{"compound": "TaZr7Si8", "space_group": "Cm, no. 8", "method": "PET-OMAD-S (machine-learned potential)", "volume [Å³/atom]": 17}
{"compound": "D019 SnMn3", "method": "HSE03", "net magnetic moment [μB/atom]": 3.2}
{"compound": "SnS2", "space_group": "R-3m, no. 166", "system": "at p = 2 GPa", "method": "DFT (r2SCAN)", "mean electron effective mass [m_e]": 0.42}
{"compound": "PtSn4-type Sn4Ir", "method": "hybrid DFT (HSE06)", "density of states within about 0.2 eV of the Fermi level [states/eV per atom]": 0.305}
{"compound": "Sn6Ba", "space_group": "Cmcm, no. 63", "method": "DFT-PBEsol", "volume [Å³/atom]": 33}
{"compound": "InIrSr2O6", "space_group": "C2/m, no. 12", "method": "MACE-MPA-0 (machine-learned potential)", "remark": "without LO-TO splitting", "highest zone-center phonon frequency [cm-1]": 669}
{"compound": "CdGe2Br6", "space_group": "C2/m", "system": "on the lattice of PbGe2Br6", "method": "Hartree-Fock", "onset of strong absorption (10 per μm) [eV]": 9.551, "reflectance at 589 nm [%]": 7.821, "refractive index at 589 nm": 1.776, "extinction coefficient at 589 nm": 0.000, "refractive index at 193 nm": 1.959, "extinction coefficient at 193 nm": 0.000}
{"compound": "BiTl4Cu4Cs4Sb3", "space_group": "R3m, no. 160", "method": "PET-OMat-S (machine-learned potential)", "volume [Å³/atom]": 35}
{"compound": "Zn3Cd2MgTe6", "space_group": "Cm, no. 8", "system": "(010) in-plane biaxial strain of -2.25%", "method": "DFT (r2SCAN)", "longest distance from Mg to its first shell of neighbours [Å]": 2.755, "strain normal to the (010) plane [%]": 2.003}
{"compound": "KIrTe2", "space_group": "P-3m1", "method": "GAM", "elastic constant C33 [GPa]": 51.28, "elastic constant C44 [GPa]": 18.28, "Poisson's ratio (Hill average)": 0.255, "longitudinal speed of sound in a polycrystal [km/s]": 3.264, "transverse speed of sound in a polycrystal [km/s]": 1.871, "elastic Debye temperature [K]": 200.0}
{"compound": "HgSbAs", "space_group": "C2/m, no. 12", "method": "rev-vdW-DF2", "density of states within about 0.2 eV of the Fermi level [states/eV per atom]": 0.342, "energy relative to the R3m structure [meV/atom]": 44.97}
{"compound": "Ag4CuCo3", "space_group": "P3m1, no. 156", "method": "HISS", "density of states within about 0.2 eV of the Fermi level [states/eV per atom]": 0.230, "spin polarisation near the Fermi level [%]": -11.80, "largest spin moment on one atom [μB]": 2.301}